Computed values

[r2SCAN+U+rVV10] tetragonal Ca2NiO3Br [P4/nmm, #129]: imaginary dielectric function ε2 (interband only) at 0.5 eV = 9.4, imaginary dielectric function ε2 (interband only) at 0.75 eV = 12, imaginary dielectric function ε2 (interband only) at 1 eV = 4.5, imaginary dielectric function ε2 (interband only) at 1.25 eV = 1.9, imaginary dielectric function ε2 (interband only) at 1.5 eV = 1.8, imaginary dielectric function ε2 (interband only) at 2 eV = 1.2
[r2SCAN shifted to the HSE06 gap] monoclinic SrCa(O2)2 [C2, #5]: n(0) = 1.73, high-frequency dielectric constant = 2.99, refractive index at 589 nm = 1.75, Δn(λ → ∞) = 0.185, birefringence at 589 nm = 0.198, Abbe number Vd = 49
[r2SCAN] tetragonal CaPd2Sb2 [I4/mmm, #139]: hyperbolic bandwidth = 0.00 eV, average imaginary part of the interband relative permittivity (800–2500 nm) = 14
[r2SCAN+rVV10] hexagonal Ba7Br2Cl12 [P-6, #174]: basal-plane hole effective mass = 5.4 mₑ, mh* (∥ c) = 2.8 mₑ
[r2SCAN shifted to the HSE06 gap] triclinic TmWO4Br [P-1, #2] (remark: 4f levels left out): absorption threshold for vertical transitions at α = 1 μm⁻¹ = 4.56 eV, computed onset energy in excess of the band gap Eg = 0.89 eV, absorption threshold for vertical transitions at α = 10 μm⁻¹ = 5.09 eV, direct contribution to the absorption coefficient at 589 nm = 0.00 per μm, ideal solar cell efficiency for a 0.5 μm thick absorber with direct absorption only = 0.0 %
[r2SCAN shifted to the HSE06 gap] trigonal NaLiNb2Te4 [P-3m1, #164]: no(589 nm) = 4.38, index of refraction for c-polarized light (589 nm) = 3.25
[r2SCAN] IrSb [P63/mmc], 193Ir Mössbauer spectrum: chemical isomer shift of Ir relative to iridium metal = -0.59 mm/s
[r2SCAN] PtCu3Zn [C2/m]: PDOS(EF) of platinum 5d orbitals per eV per atom of Pt = 0.28, PDOS(EF) of copper 3d orbitals per eV per atom of Cu = 0.11, PDOS(EF) of zinc 3d orbitals per eV per atom of Zn = 0.009